First-principles data

At the r2SCAN meta-GGA level, Zr2N2Te in P63/mmc shows a unit cell dimension a of 3.705 Å, a unit-cell parameter c of 14.08 Å, a crystallographic density Dx of 6.706 g/cc, an avg. NN distance rNN of 2.347 Å, a min. Te–1NN distance of 3.099 Å and a maximum first-shell bond length around tellurium of 3.705 Å.

According to r2SCAN meta-GGA, the yttrium scandium vanadium oxide YScV₂O₈ in I4̄ has a unit cell dimension a of 4.941 Å, a unit-cell parameter c of 10.91 Å, a crystallographic density Dx of 4.533 g/cc, an avg. NN distance rNN of 1.816 Å, a min. Sc–1NN distance of 2.231 Å and a maximum first-shell bond length around scandium of 2.287 Å.